Task: estimate the r2SCAN, for the best-conducting or the mean polarisation result for Al4Cu3Ga4Ni (R3m).
Answer: energy of the first plasmon for the polarisation of highest conductivity or averaged over polarisations 15.13 eV

Q: What does r2SCAN, for the best-conducting or the mean polarisation give for Li5ZnSi2 (I-42d)?
A: The energy of the first plasmon for the polarisation of highest conductivity or averaged over polarisations is 1.64 eV.

Task: estimate the r2SCAN, for the best-conducting or the mean polarisation result for CoNiSi4 (R-3m) (remark: above a zero of ε1 at 1.57 eV that is too damped to count).
Answer: energy of the first plasmon for the polarisation of highest conductivity or averaged over polarisations 20.58 eV

Task: estimate the r2SCAN+rVV10, for the best-conducting or the mean polarisation result for AsBi4Mg5Se15Y15 (R-3m) (remark: above a zero of ε1 at 1.80 eV that is too damped to count).
Answer: energy of the first plasmon for the polarisation of highest conductivity or averaged over polarisations 15.86 eV

Q: What does r2SCAN, for the best-conducting or the mean polarisation give for Ge2N7Ti4 (R-3m)?
A: The energy of the first plasmon for the polarisation of highest conductivity or averaged over polarisations is 1.85 eV.

Task: estimate the PBEsol, for the best-conducting or the mean polarisation result for CNZr2 (Fd-3m) (wavelength: 633, thickness: 10) (remark: above a zero of ε1 at 1.96 eV that is too damped to count).
Answer: energy of the first plasmon for the polarisation of highest conductivity or averaged over polarisations 15.90 eV

Q: What does r2SCAN, for the best-conducting or the mean polarisation give for LuSnSe (P4/nmm) (remark: above a zero of ε1 at 2.45 eV that is too damped to count)?
A: The energy of the first plasmon for the polarisation of highest conductivity or averaged over polarisations is 16.47 eV.

Q: What does r2SCAN, for the best-conducting or the mean polarisation give for CaMgS8Tm5 (Immm)?
A: The energy of the first plasmon for the polarisation of highest conductivity or averaged over polarisations is 1.95 eV.

Task: estimate the r2SCAN, for the best-conducting or the mean polarisation result for In8O8Pb (Fm-3m) (remark: above a zero of ε1 at 0.67 eV that is too damped to count).
Answer: energy of the first plasmon for the polarisation of highest conductivity or averaged over polarisations 11.60 eV

Task: estimate the r2SCAN, for the best-conducting or the mean polarisation result for AlZn (P63/mmc).
Answer: energy of the first plasmon for the polarisation of highest conductivity or averaged over polarisations 14.69 eV

Q: What does r2SCAN, for the best-conducting or the mean polarisation give for GeTh (Fm-3m) (remark: above a zero of ε1 at 0.21 eV that is too damped to count)?
A: The energy of the first plasmon for the polarisation of highest conductivity or averaged over polarisations is 11.40 eV.

Q: What does r2SCAN, for the best-conducting or the mean polarisation give for B1 hafnium nitride?
A: The energy of the first plasmon for the polarisation of highest conductivity or averaged over polarisations is 3.57 eV.

Task: estimate the r2SCAN, for the best-conducting or the mean polarisation result for SrCaNb2O6 (Pmn21).
Answer: energy of the first plasmon for the polarisation of highest conductivity or averaged over polarisations 2.14 eV

Q: What does r2SCAN, for the best-conducting or the mean polarisation give for AlMnPt (P63/mmc) (remark: above a zero of ε1 at 3.80 eV that is too damped to count)?
A: The energy of the first plasmon for the polarisation of highest conductivity or averaged over polarisations is 17.78 eV.

Task: estimate the r2SCAN, for the best-conducting or the mean polarisation result for Ti8O5N3F8 (Pmmm) (remark: above a zero of ε1 at 0.79 eV that is too damped to count).
Answer: energy of the first plasmon for the polarisation of highest conductivity or averaged over polarisations 11.07 eV

Q: What does r2SCAN+rVV10, for the best-conducting or the mean polarisation give for Pt7S8 (Pmmm) (remark: above a zero of ε1 at 0.57 eV that is too damped to count)?
A: The energy of the first plasmon for the polarisation of highest conductivity or averaged over polarisations is 22.04 eV.

Task: estimate the r2SCAN, for the best-conducting or the mean polarisation result for Mg3N2O2Ta (P4/mmm).
Answer: energy of the first plasmon for the polarisation of highest conductivity or averaged over polarisations 2.23 eV

Task: estimate the r2SCAN+rVV10, for the best-conducting or the mean polarisation result for Ca2In13Sb (P4/mmm).
Answer: energy of the first plasmon for the polarisation of highest conductivity or averaged over polarisations 11.73 eV

Q: What does r2SCAN, for the best-conducting or the mean polarisation give for B2Fe6Si (Immm) (remark: above a zero of ε1 at 2.45 eV that is too damped to count)?
A: The energy of the first plasmon for the polarisation of highest conductivity or averaged over polarisations is 23.94 eV.

Q: What does r2SCAN, for the best-conducting or the mean polarisation give for Al2Pd2PtZn (Pmc21) (remark: above a zero of ε1 at 2.66 eV that is too damped to count)?
A: The energy of the first plasmon for the polarisation of highest conductivity or averaged over polarisations is 18.69 eV.

Task: estimate the r2SCAN, for the best-conducting or the mean polarisation result for N3O4Ti5 (C2/m) (remark: above a zero of ε1 at 2.04 eV that is too damped to count).
Answer: energy of the first plasmon for the polarisation of highest conductivity or averaged over polarisations 12.60 eV

Task: estimate the r2SCAN+rVV10, for the best-conducting or the mean polarisation result for BaBiF (P4/nmm).
Answer: energy of the first plasmon for the polarisation of highest conductivity or averaged over polarisations 3.79 eV

Task: estimate the r2SCAN, for the best-conducting or the mean polarisation result for Na3PdC2 (R-3m).
Answer: energy of the first plasmon for the polarisation of highest conductivity or averaged over polarisations 1.64 eV

Q: What does PBEsol, for the best-conducting or the mean polarisation give for AlO6RhSr2 (Fm-3m) (wavelength: 555, thickness: 200)?
A: The energy of the first plasmon for the polarisation of highest conductivity or averaged over polarisations is 1.35 eV.

Q: What does r2SCAN, for the best-conducting or the mean polarisation give for AuCaCu4 (F-43m) (remark: above a zero of ε1 at 4.82 eV that is too damped to count)?
A: The energy of the first plasmon for the polarisation of highest conductivity or averaged over polarisations is 9.20 eV.

Task: estimate the r2SCAN+rVV10, for the best-conducting or the mean polarisation result for In22O32SnZn (P-42m) (wavelength: 555, thickness: 200) (remark: above a zero of ε1 at 1.55 eV that is too damped to count).
Answer: energy of the first plasmon for the polarisation of highest conductivity or averaged over polarisations 16.65 eV

Q: What does r2SCAN, for the best-conducting or the mean polarisation give for N13Si4Ti3W4 (P-3m1) (remark: above a zero of ε1 at 1.33 eV that is too damped to count)?
A: The energy of the first plasmon for the polarisation of highest conductivity or averaged over polarisations is 16.59 eV.

Q: What does r2SCAN, for the best-conducting or the mean polarisation give for CN4Sc5 (I4/m) (wavelength: 633, thickness: 10) (remark: above a zero of ε1 at 1.20 eV that is too damped to count)?
A: The energy of the first plasmon for the polarisation of highest conductivity or averaged over polarisations is 12.77 eV.

Q: What does r2SCAN+rVV10, for the best-conducting or the mean polarisation give for K3Cu5Se5 (C2221) (wavelength: 633, thickness: 10)?
A: The energy of the first plasmon for the polarisation of highest conductivity or averaged over polarisations is 1.92 eV.

Q: What does r2SCAN, for the best-conducting or the mean polarisation give for Pb2Pd3S2 (R-3m) (remark: above a zero of ε1 at 0.33 eV that is too damped to count)?
A: The energy of the first plasmon for the polarisation of highest conductivity or averaged over polarisations is 14.49 eV.

Task: estimate the r2SCAN, for the best-conducting or the mean polarisation result for C8PSi7 (F-43m).
Answer: energy of the first plasmon for the polarisation of highest conductivity or averaged over polarisations 1.48 eV

Task: estimate the r2SCAN, for the best-conducting or the mean polarisation result for In3S4 (Fd-3m).
Answer: energy of the first plasmon for the polarisation of highest conductivity or averaged over polarisations 1.42 eV